- CdCu16Sr7Si8Se32 (0 1 1) surface [C2, No. 5]: r²SCAN (remark: may be polar) surface energy 0.35 J/m²
- ScZr4ZnSb2 [I4/mcm]: r²SCAN+rVV10 V/N 21.1 Å3/atom
- rhodium aluminide (RhAl) [P213, No. 198], (1 1 1) surface plane: r²SCAN surface energy 2.20 J/m²
- MoLaN3 [R3c, No. 161]: HSE computed direct band gap 2.35 eV, computed band gap with SOC 1.92 eV
- TiW7 [P4/mmm], (111) surface: r²SCAN surface energy 3.81 J/m²
- BeBaO2 [R-3c, No. 167]: r²SCAN computed energy band gap 4.27 eV
- Sn2In2Mg2O9 [P-3c1, No. 165]: r²SCAN G-modulus 72 GPa, Young's modulus (Y) 188 GPa
- LuZnBePO4F4 [I-4m2, No. 119]: HSE computed energy band gap 6.31 eV
- Zn3TeI4 [I-4m2, No. 119]: r²SCAN+rVV10 incompressibility 19 GPa
- AlMnN2 [I-42d, No. 122]: r²SCAN formation enthalpy -0.92 eV per atom
- AlRe3HfSc (10-12) surface [P63mc, No. 186]: r²SCAN surface energy 2.71 J/m²
- CdAg2GeSe4 (1 0 2) surface [I-4, No. 82]: r²SCAN+rVV10 surface energy 0.50 J/m²
- iron(II) molybdate (FeMoO4) [P-43m, No. 215]: HSE V/N 13.5 Å3/atom
- Bi2Ca4O9 [P-3c1, No. 165]: r²SCAN incompressibility 110 GPa
- V6Ni4Ca5O24 [I4122, No. 98]: r²SCAN+U+rVV10 (remark: the magnetic order is undecided) largest atom-resolved magnetic moment 1.68 μB, J_s 0.00 T, energy of the lowest non-ferromagnetic order relative to the ferromagnetic state -1 meV per magnetic atom
- Al4LaC3N (2 1 0) surface [P-1, No. 2]: r²SCAN r2SCAN energy change on adsorption of CH4 without dissociation -0.17 eV
- Mg12SbTe10I [P-4m2, No. 115]: r²SCAN+rVV10 incompressibility 33 GPa
- Al5Ni2Co2Mn (0001) surface [R-3m, No. 166]: r²SCAN work function 3.83 eV
- Co3FeSc2 [R-3m, No. 166]: r²SCAN G-modulus 42 GPa, Young's modulus (Y) 115 GPa
- La3AlO6 [Cmc21], (110) surface: r²SCAN surface energy 0.89 J/m²
- Tl5Pd19 (0 0 1) surface [Pmm2, No. 25]: RPBE RPBE E_ads(H2O, molecular) -0.11 eV
- RhHg7Mg8Te16 [R3m, No. 160]: r²SCAN+rVV10 formation enthalpy -0.54 eV per atom
- AgCs2I3 [Pnma, No. 62], Te_{I}: the study of a defect (r²SCAN+rVV10, against HSE06's band edges) mid-gap defect formation energy in the most favourable chemical-potential limit 1.10 eV
- Ti6YS13Cl [R3, No. 146]: HSE06+D3 magnetic moment 0.00 μB per atom